With LDA, we obtain for monoclinic GeSe8Si2Sn (C2, No. 5) (remark: doubtful: it includes the strain energy of another functional's geometry) an excess enthalpy over a mechanical mixture of C2 SnGe3Se8 and C2 SnSi3Se8 of -5.211 meV atom⁻¹.